First-principles data

1. AgCu2 (Cmcm), +4.5% shear strain between [100] and [010]: HSE06 calculated band gap 0.0 eV
2. perovskite BiO3Sr: M06-HF onset of strong absorption (10 per μm) 7.601 eV, reflectance at 589 nm 9.631 %, refractive index at 589 nm 1.900, extinction coefficient at 589 nm 0.000, refractive index at 193 nm 2.247, extinction coefficient at 193 nm 0.000
3. Al3Mo2 (I4/mmm), at 6 GPa: TM density of states within about 0.2 eV of the Fermi level 0.537 states/eV per atom
4. MgO3Ti (Cmcm): r2SCAN density 4.135 g/cm³, mean distance to the nearest neighbour 1.976 Å, lattice constant a 2.867 Å, lattice constant b 9.365 Å, lattice constant c 7.188 Å, mean distance from the Ti site to its 6 nearest neighbours 1.966 Å; vs expt.: MgO3Ti (R-3): density 3.85 g/cm³
5. As4W3 (I4/mmm): PBEsol density of states within about 0.2 eV of the Fermi level 0.556 states/eV per atom
6. CoGaO6Sr (P-31c): r2SCAN calculated band gap 0.0 eV
7. InSiZr6 (P-6m2): r2SCAN density of states within about 0.2 eV of the Fermi level 0.586 states/eV per atom
8. Fe7Mn3 (P3m1), +6.75% shear strain between [0001] and [11-20]: PBEsol density of states within about 0.2 eV of the Fermi level 1.261 states/eV per atom, energy relative to the unstrained cell 24.77 meV/atom, shear stress 11.48 GPa
9. GeMgN2 (R-3m): SevenNet-0 (machine-learned potential) elastic constant C44 75.55 GPa, Poisson's ratio (Hill average) 0.285, longitudinal speed of sound in a polycrystal 7.711 km/s, transverse speed of sound in a polycrystal 4.231 km/s, elastic Debye temperature 654.7 K
10. Pt2Sn5 (R-3m): r2SCAN density of states within about 0.2 eV of the Fermi level 0.360 states/eV per atom, shear modulus (Hill average) 30.64 GPa, Young's modulus (Hill average) 82.46 GPa, elastic constant C11 133.0 GPa, elastic constant C12 70.38 GPa, elastic constant C13 67.90 GPa
11. C6H9N5Pd (P-1): TASK calculated band gap 3.8 eV
12. Al3Fe2Mn (Cmmm), at 8 GPa: WC net moment 0.5 μB/atom
13. Mg2Nb2Sc (I4/mmm): SevenNet-0 (machine-learned potential) (remark: without LO-TO splitting) top optical phonon 243 cm-1
14. CuGe2SeTe2 (Imm2): PET-OMat-S (machine-learned potential) (remark: without LO-TO splitting) top optical phonon 220 cm-1
15. Ge2S3Se, 2D slab: HSEsol calculated smallest direct gap 1.007 eV
16. Pb5Se5O (C2/m): MACE-MPA-0 (machine-learned potential) shear modulus (Hill average) 10.11 GPa, Young's modulus (Hill average) 27.08 GPa, Poisson's ratio (Hill average) 0.340, longitudinal speed of sound in a polycrystal 2.348 km/s, transverse speed of sound in a polycrystal 1.157 km/s, elastic Debye temperature 126.0 K
17. AlBrS (R3m): r2SCAN0 (remark: doubtful: it includes the strain energy of another functional's geometry) energy relative to the P21/m structure 16.93 meV/atom
18. Ag2LaO4 (I4_1/a), on the lattice of LaCu2O4: HSE06 calculated band gap 0.0 eV
19. C18H10F2N2Se4 (P-1): optB88-vdW density of states within about 0.4 eV of the Fermi level 0.094 states/eV per atom
20. OPdS2Sr (Cmcm): rMS-RPBEl (remark: doubtful: it includes the strain energy of another functional's geometry) energy of formation -0.9 eV/atom
21. Cd3Te5Zn2 (Cm), -0.8% biaxial strain in the (100) plane: r2SCAN longest distance from Zn to its first shell of neighbours 2.676 Å, strain normal to the (100) plane 0.738 %
22. Br6CdNi2 (P-31m): GW (G0W0@HSE06) calculated band gap 5.2 eV
23. S3SeSn2 (C2/m), +2% biaxial strain in the (001) plane, other dimensions held: r2SCAN+D3(BJ) energy relative to the unstrained cell 5.917 meV/atom, mean in-plane stress, positive in tension 1.953 GPa
24. Hf2ReS3Se3 (Cm): r2SCAN+D3(BJ) lattice constant a 12.87 Å, lattice constant b 3.423 Å, lattice constant c 10.23 Å, density 7.436 g/cm³, mean distance to the nearest neighbour 2.513 Å, β of the conventional cell 119.7 °
25. CaGa2Se2Te2 (Cccm), +1.2% biaxial strain in the (001) plane: r2SCAN+rVV10 calculated smallest direct gap 1.360 eV
26. CsCu2P (I4_1/amd): B3PW91 calculated smallest direct gap 2.536 eV
27. AsGa5Sb4 (I-4), +1.5% biaxial strain in the (110) plane, other dimensions held: HSE06 calculated band gap 0.5 eV; vs expt.: unstrained GaAs0.2Sb0.8 (alloy, F-43m): band gap 0.68 eV (polycrystal, 300 K, optical)
28. Fe2MnNi8 (C2/m), +3.6% uniaxial strain along [100]: TM net moment 1.3 μB/atom
29. Mg2ZrGeO6 (R3): PBEsol bulk modulus 185 GPa
30. Ti2NbVO8 (P2/m), +0.5% biaxial strain in the (001) plane: r2SCAN volume 11 Å³/atom
31. Se2Si (P-3m1): M06-SX calculated smallest direct gap 2.084 eV, hole mass (harmonic mean over directions) 0.342 m_e
32. CoIn12Ni (I4/mmm), +0.75% biaxial strain in the (110) plane: r2SCAN density of states within about 0.4 eV of the Fermi level 0.537 states/eV per atom, mean in-plane stress, positive in tension 0.672 GPa